DFT-PBEsol predicts that LaCuO3 in R-3c (-0.5% biaxial strain in the (10-10) plane) has an electronic density of states near the Fermi level (within about 0.2 eV) of 0.270 states/eV per atom, an elastic strain energy of 0.365 meV/atom and an average in-plane normal stress (+ tensile, − compressive) of -1.160 GPa.

DFT-PBEsol predicts that Sc2GaAl3 in R-3m has an atomic volume of 17.5 Å^3/atom.

DFT (r2SCAN) predicts that Ag4SnSb in P4/mmm (under biaxial strain of +1.5% in the (110) plane) has an atomic volume of 20.5 Å^3/atom.

Experiment gives unstrained GeTe (R3m) a density of 6.14 g/cm³. Experiment gives unstrained GeTe (rhombohedral, R3m) c = 10.67 Å (powder XRD refinement). DFT (r2SCAN) gives rhombohedral GeTe (under biaxial strain of -1.6% in the (10-10) plane) a length of lattice vector c of 10.84 Å, a volumetric mass density of 6.094 g/cm³, a mean distance to the closest neighbouring atom of 2.796 Å, a shortest center-to-vertex distance in the Ge coordination polyhedron of 2.796 Å and a longest center-to-vertex distance in the Ge coordination polyhedron of 3.256 Å.

optB88-vdW predicts that BaSrCa2S8 in P2 has a ΔEf of -1.61 eV/atom.

PET-MAD-S 1.6 (machine-learned potential) predicts that InAl2P3 in P3m1 has an atomic volume of 22.2 Å^3/atom.

DFT (r2SCAN) gives Mg2CdZn3O6 in P3m1 a ΔEf of -1.94 eV/atom.

DFT (r2SCAN) predicts that Zn3SbI3 in Pm has an effective mass of electrons of 0.19 m_0.